A sheet of Hf2SSe3 (Pmn21) (3 layers) was studied in optB88-vdW, where its conduction-band effective mass equals 0.36 m_0.
BaPd4BiP2 (P4/mmm) was studied in HSE06, where its DOS within ~0.4 eV of EF equals 0.468 states/eV per atom.
Within vdW-DF-C09, a sheet of Hf3Zr2S8Te2 (Cm) (1 layer) is found to have an E_vac − E_CBM of 5.18 eV.
Within AM05+U, BaSrTiSnO6 (F-43m) is found to have a volume of 13.1 Å^3/atom.
Ni-site Zn in CaNi4Ga8 (C2/m) (1 in 8) was studied in r2SCAN, where its unit cell dimension a equals 9.964 Å, its unit-cell parameter b equals 8.571 Å, its c equals 5.140 Å, its avg. dopant–NN distance (10 neighbors) equals 2.618 Å and its relative change in volume per atom equals 1.938 %.
Within PBEsol, RuIr5(100) (Cmmm) (7.6 Å film) is found to have a calculated band-gap energy of 0.00 eV.
A (100) film of Fe5Pt5Pd2 (about 12 Å thick (on the ordered crystal's own axes)) was studied in HSE06, where its DOS within ~0.2 eV of EF equals 0.406 states/eV per atom, its spin polarization around the Fermi energy equals -30.81 % and its highest spin magnetic moment among all atomic sites equals 3.630 μB.
BaCu2Si(100) (Pmmn) (4.2 Å film) was studied in r2SCAN, where its DOS within ~0.2 eV of EF equals 0.647 states/eV per atom.
Within HISS+SOC, In2Al3P3As2(010) (Cm) (6.1 Å film) is found to have a calculated band-gap energy of 1.41 eV.
Within r2SCAN, TaNb2W8(110) (C2/m) (9.3 Å film) is found to have a mean nearest-neighbour (NN) spacing of 2.633 Å, a z_max − z_min of the slab's atomic positions of 8.623 Å and a closest atom–atom distance of 2.547 Å.
A neutral Ti antisite on the Ir site in Zr3Ti2Ir3 (P63/mcm) (32-atom cell) was studied in r2SCAN+SOC, where its DOS within ~0.4 eV of EF equals 0.974 states/eV per atom.
Cu substituting for Al in FeAl (Pm-3m) (1 in 16) was studied in PBEsol, where its DOS within ~0.4 eV of EF equals 1.155 states/eV per atom, its spin polarization around the Fermi energy equals -47.31 % and its highest spin magnetic moment among all atomic sites equals 1.156 μB.
Al-site Ag in 211 MAX phase Nb2AlC (1 in 8) was studied in r2SCAN (remark: doubtful), where its energy of substitution equals 1.65 eV.
Ba4Sr3MgSi4 (Pm) was studied in MACE-MPA-0 (machine-learned potential), where its speed of sound (shear waves, polycrystal) equals 2.026 km/s and its θD from elastic constants equals 208.6 K.
MnBiO4(110) (I41/amd) (7.7 Å film) was studied in PBEsol, where its calculated band-gap energy equals 0.00 eV.
The (110) surface of Zr2TiAu (P4/mmm) (8.8 Å film) was studied in r2SCAN+SOC, where its work function equals 3.92 eV.
Nb3WMo6(010) (P21/m) (9.0 Å film) was studied in HSE06 (remark: doubtful: it includes the strain energy of another functional's geometry), where its surface energy σ equals 3.08 J/m^2.
A sheet of γ′-GaSe (3 layers) was studied in PBEsol+D3, where its calculated minimum direct energy gap equals 1.193 eV. In the lab, bulk GaSe (phase not stated) shows a smallest direct gap of 2.13 eV (single crystal, 10 K, direct, at zone centre, n=1 exciton energy plus binding energy, excitonic reflection spectrum).
A neutral Mo-on-N antisite (next to 2 Hf and 3 Mo) in HfMoN2 (P-6m2) (32-atom cell) was studied in r2SCAN, where its DOS within ~0.4 eV of EF equals 0.399 states/eV per atom.
A (010) film of Sc5HfZn6 (about 14 Å thick ({110} on the underlying cubic axes), with Y for the outermost Sc) was studied in HSEsol, where its work function equals 3.27 eV.
Within HSE12s, Cs6AlSb3 (P21/m) is found to have a calculated minimum direct energy gap of 1.163 eV.
N-site C (3-fold site) in BaHf3N4 (P63/mmc) (1 in 24) was studied in HSE06, where its DOS within ~0.4 eV of EF equals 0.220 states/eV per atom.
A (10-10) film of Ta2NbP3 (about 10 Å thick ({11-20} on the underlying hexagonal axes)) was studied in optB88-vdW, where its work function equals 4.44 eV.
A neutral vacant Zn site (site 1 of 2) in CdHgZnSe3 (P1) (24-atom cell) was studied in PBEsol, where its average displacement of first-nearest-neighbor atoms away from the defect site equals -0.120 Å and its maximum host-atom displacement Δr_max equals 0.170 Å.
Within r2SCAN+D3(BJ), HfTeHBr (R3m) is found to have a volume of 20.7 Å^3/atom.
A neutral Rh antisite on the Al site (14-fold site) in Rh3Ni3Cu2Al8 (P4/mmm) (32-atom cell) was studied in vdW-DF2, where its DOS within ~0.4 eV of EF equals 0.427 states/eV per atom.
A neutral vacant Bi site (9-fold site) in Ba7Bi3O2 (I4/mmm) (24-atom cell) was studied in r2SCAN, where its DOS within ~0.4 eV of EF equals 0.586 states/eV per atom.
The (001) surface of NbVMo3 (Cmcm) (8.8 Å film) was studied in r2SCAN, where its DOS within ~0.2 eV of EF equals 0.713 states/eV per atom.
A neutral vacant Ni site (site 1 of 3) in CoNi2Al3 (P4/mmm) (48-atom cell) was studied in PBEsol (remark: doubtful), where its net spin magnetization integrated over the cell equals 1.616 μB.
Within r2SCAN+rVV10, Se substituting for O (next to 2 Ca and 3 Ti) in CaTi2O4 (Cmcm) (1 in 24) is found to have a DOS within ~0.4 eV of EF of 0.416 states/eV per atom.
A neutral vacant Zr site (3-fold site) in Zr4AlN2 (Cmcm) (28-atom cell) was studied in MS-PBEl, where its DOS within ~0.4 eV of EF equals 0.394 states/eV per atom.
Within HSEsol+SOC, InGaTe3 (P21/c) is found to have a calculated minimum direct energy gap of 1.099 eV.